Computed values

- WTe<sub>2</sub> (#205), spin-paired calculation: r²SCAN+rVV10 E<sub>form</sub> 0.41 eV/atom; vs measured: WTe2 (Pmn21): formation enthalpy = -38 kJ/mol (single crystal, 298.15 K, fluorine combustion calorimetry)
- FeScF<sub>6</sub> (#148): r²SCAN+U mass per unit volume 3.19 g/cm³
- NaMnP (P4/nmm), species: H2O: DFT-r2SCAN −ΔE<sub>rxn</sub> for H<sub>2</sub>O uptake 1.34 eV per molecule, H<sub>2</sub>O uptake by weight in the first reaction step 22.1 %
- K3BiCl6 (P42/m): r²SCAN+rVV10 E<sub>form</sub> -1.90 eV/atom
- Sr2NiTaO6 (R-3): r²SCAN+U E<sub>form</sub> -2.80 eV/atom
- CsAg<sub>2</sub>As (#129): DFT-r2SCAN net magnetic moment μ 0.00 μB/atom
- Ag<sub>2</sub>S<sub>4</sub>O<sub>13</sub> (#5): r²SCAN+rVV10 E<sub>form</sub> -1.11 eV/atom
- Ba<sub>2</sub>Ge (#225): r²SCAN+rVV10 E<sub>form</sub> -0.61 eV/atom